Computed values

With transition-state theory with Eckart tunneling on PBE0-D3(BJ)//ωB97X-D3(BJ), we obtain for the gas-phase protolysis SnCl4 + HCOOH → Sn(HCOO)Cl3 + HCl (remark: the same calculation in ωB97M-V missed its lab check on rates) a log10 rate constant (cm3 molecule-1 s-1, 100 °C, high-P limit) of -20.7, a log10 rate constant (cm3 molecule-1 s-1, 200 °C, high-P limit) of -19.3, a log10 rate constant (cm3 molecule-1 s-1, 300 °C, high-P limit) of -18.3 and a log10 rate constant (cm3 molecule-1 s-1, 400 °C, high-P limit) of -17.6.
With transition-state theory with Eckart tunneling on ωB97M-V//ωB97X-D3(BJ), we obtain for the gas-phase ligand exchange Ir(MeCp)(chd) + Al(CH3)3 → Ir(CH3)(chd) + Al(MeCp)(CH3)2 (chd: 1,3-cyclohexadiene) (remark: not checked against measurements; in ωB97M-V at 300 °C it's limited by the products' separation, so only an upper bound) a log10 rate constant (cm3 molecule-1 s-1, 100 °C, high-P limit) of -34.6, a log10 rate constant (cm3 molecule-1 s-1, 200 °C, high-P limit) of -29.0, a log10 rate constant (cm3 molecule-1 s-1, 300 °C, high-P limit) of -25.4 and a log10 rate constant (cm3 molecule-1 s-1, 400 °C, high-P limit) of -23.2.
Calculations on the gas-phase reaction HfCpCl3 + Si(OH)(OSiH3)3 → Hf(OSi(OSiH3)3)Cl3 + CpH (second reactant: a molecular model of a lone silanol; surface modeled: silica) with transition-state theory with Eckart tunneling on ωB97M-V//ωB97X-D3(BJ) (remark: not checked against measurements; another of the model's groups binds in the highest saddle, which may lie too low) yield a log10 rate constant (cm3 molecule-1 s-1, 100 °C, high-P limit) of -25.5, a log10 rate constant (cm3 molecule-1 s-1, 200 °C, high-P limit) of -24.1, a log10 rate constant (cm3 molecule-1 s-1, 300 °C, high-P limit) of -23.1 and a log10 rate constant (cm3 molecule-1 s-1, 400 °C, high-P limit) of -22.4.
Calculations on the gas-phase reaction MoH2Cp2 + SiCl(OSiH3)3 → MoH2CpCl + Si(OSiH3)3(cyclo[CHCHCHCHCH]) (second reactant: a molecular model of a chloride; surface modeled: silica) with transition-state theory with Eckart tunneling on PW6B95-D3(BJ)//ωB97X-D3(BJ) (remark: not checked against measurements) yield a log10 rate constant (cm3 molecule-1 s-1, 100 °C, high-P limit) of -43.4, a log10 rate constant (cm3 molecule-1 s-1, 200 °C, high-P limit) of -38.0, a log10 rate constant (cm3 molecule-1 s-1, 300 °C, high-P limit) of -34.4 and a log10 rate constant (cm3 molecule-1 s-1, 400 °C, high-P limit) of -31.8.
Calculations on the gas-phase reaction SiCl3(CH2CH2CH3) + SiF(OSiH3)3 → SiFCl2(CH2CH2CH3) + SiCl(OSiH3)3 (second reactant: a molecular model of a fluoride; surface modeled: silica) with transition-state theory with Eckart tunneling on r2SCAN-D4//ωB97X-D3(BJ) (remark: not checked against measurements) yield a log10 rate constant (cm3 molecule-1 s-1, 100 °C, high-P limit) of -40.3, a log10 rate constant (cm3 molecule-1 s-1, 200 °C, high-P limit) of -35.3, a log10 rate constant (cm3 molecule-1 s-1, 300 °C, high-P limit) of -32.0 and a log10 rate constant (cm3 molecule-1 s-1, 400 °C, high-P limit) of -29.7.
Calculations on the gas-phase oxidative addition MoCp2 + NH3 → MoH(NH2)Cp2 with transition-state theory with Eckart tunneling on PBE0-D3(BJ)//ωB97X-D3(BJ) (remark: the same calculation in ωB97M-V missed its lab check on rates; needs a change of spin, so may be far slower; may be far slower at low pressure) yield a log10 of the high-pressure-limit rate constant (cm³ molecule⁻¹ s⁻¹) for the singlet pathway at 100 °C of -23.7, a log10 of the high-pressure-limit rate constant (cm³ molecule⁻¹ s⁻¹) for the singlet pathway at 200 °C of -21.8, a log10 of the high-pressure-limit rate constant (cm³ molecule⁻¹ s⁻¹) for the singlet pathway at 300 °C of -20.4 and a log10 of the high-pressure-limit rate constant (cm³ molecule⁻¹ s⁻¹) for the singlet pathway at 400 °C of -19.4.
With transition-state theory with Eckart tunneling on PBE0-D3(BJ)//ωB97X-D3(BJ), we obtain for gas-phase H₂O oxidative addition at the rhodium center of [Rh(acac)(CO)] affording [RhH(acac)(OH)(CO)] (acac: acetylacetonate) (remark: the same calculation in ωB97M-V missed its lab check on rates; may be far slower at low pressure) a log10 rate constant (cm3 molecule-1 s-1, 100 °C, high-P limit) of -15.5, a log10 rate constant (cm3 molecule-1 s-1, 200 °C, high-P limit) of -15.1, a log10 rate constant (cm3 molecule-1 s-1, 300 °C, high-P limit) of -14.8 and a log10 rate constant (cm3 molecule-1 s-1, 400 °C, high-P limit) of -14.6.
Calculations on the gas-phase ligand exchange SiCl(CH3)3 + SiH2Cl2 → SiCl2(CH3)2 + SiH2ClCH3 with transition-state theory with Eckart tunneling on PW6B95-D3(BJ)//ωB97X-D3(BJ) (remark: not checked against measurements) yield a log10 rate constant (cm3 molecule-1 s-1, 100 °C, high-P limit) of -46.7, a log10 rate constant (cm3 molecule-1 s-1, 200 °C, high-P limit) of -40.1, a log10 rate constant (cm3 molecule-1 s-1, 300 °C, high-P limit) of -35.8 and a log10 rate constant (cm3 molecule-1 s-1, 400 °C, high-P limit) of -32.8.